Simulation summary

According to PET-OMAD-S (machine-learned potential), tetragonal CdRh5 (P4/mmm) (ε_[110] = +1.2%, uniaxial) has an E_strain of 1.851 meV atom⁻¹ and a longitudinal stress in uniaxial tension (+) or compression (−) of 3.431 GPa.
According to HSE06 hybrid DFT, tetragonal mercury selenogallate (P-42m) has a cell length a of 5.517 angstrom, a cell parameter along the c axis of 6.049 angstrom, a ρ_calc of 5.915 g/cm³ and a mean nearest-neighbor separation of 2.469 angstrom. In the lab, HgGa2Se4 (defect chalcopyrite, I-4) shows a density of 6.18 g/cm³.
According to HSE06 hybrid DFT, hexagonal RhLaP (P-6m2) has a computed E_gap of 0.00 eV. When RhLaP (phase not stated) is measured, the band gap is 0 eV (a metal, no gap).
According to r2SCAN meta-GGA, trigonal FeMo2 (P-3m1) (under 2.5 GPa pressure) has a magnetic moment of 0.76 μ_B/atom.
According to r²SCAN+rVV10, tetragonal AgCoZr4 (P4/mmm) has a mean density of states in a window of roughly ±0.2 eV centred on EF of 0.532 states/eV per atom, an electron spin polarization in an energy window around EF of -12.68 % and a largest on-site spin moment of 1.493 μB.
According to HSE06 hybrid DFT, Ti2SSeTe2 (P3m1) has a mean density of states in a window of roughly ±0.2 eV centred on EF of 0.294 states/eV per atom.
At the HSE06+BSE level, cubic boron nitride (sheared by +0.75% between the [110] and [001] axes) shows a n at 589 nm including e–h interaction of 2.243. Experiment gives unstrained BN (zincblende, F-43m) a refractive index of 2.1.
According to MS-PBEl, orthorhombic Sn3ZnO4 (Pmm2) has a computed minimum direct energy gap of 1.802 eV.
At the DFT (PBEsol) level, monoclinic KRbS5 (Cm) (under 1.5 GPa pressure) shows a lowest zone-center optical phonon frequency (negative if imaginary) of 53.90 cm^-1, an average ε∞ of 4.527 and a n∞ (orientational average) of 2.128.
At the PET-OMAD-S (machine-learned potential) level, orthorhombic Al2BaSe2Te2 (Cccm) (ε_[100] = +2%, uniaxial) shows a volume of 31.8 Å^3/atom.
At the RS-DDH level, rhombohedral caesium hexafluoroosmate(V) (R-3m) (constrained to the FrOsF6 lattice) shows a computed E_gap of 6.65 eV.
At the DFT (PBEsol) level, rhombohedral CuPdSr2 (R3m) shows a B0 of 26 GPa.
At the rSCAN level, cubic indium metal (Pm-3n) shows a mean density of states in a window of roughly ±0.2 eV centred on EF of 0.458 states/eV per atom.
According to r²SCAN+rVV10, cubic Ag2LiSi (Fm-3m) (constrained to the LiCu2Si lattice) has a computed E_gap of 0.00 eV.
At the DFT (PBEsol) level, Na2ZnSnSTe3 (Cm) shows a mean density of states in a window of roughly ±0.2 eV centred on EF of 0.085 states/eV per atom.
According to r2SCAN meta-GGA, tetragonal Sn4AgCo (P4/mmm) has a volume of 22.3 Å^3/atom.